Simulation summary

MgAlGaO4 (space group Cm) / DFT (r2SCAN) / crystallographic density Dx 4.483 g/cm^3 / nearest-neighbor distance averaged over all atoms 1.896 Å / lattice constant a 10.04 Å / unit-cell parameter b 5.762 Å / lattice constant c 5.790 Å / cell angle beta (conventional cell) 125.1 deg
CaPbTi2O6 (space group Amm2), neutral O vacancy (site 3 of 4), 30-atom cell, from the pure elements / r²SCAN+rVV10 / E_f 5.71 eV
YTaN2O (space group Pmc21), neutral vacancy on the oxygen sublattice, supercell size: 40 atoms / DFT (r2SCAN) / greatest distance moved by any host atom 0.736 Å
HfAg4Zn5 (space group P4/mmm), (110) surface, 8.7 Å film / hybrid DFT (HSE06) / work function Φ 4.31 eV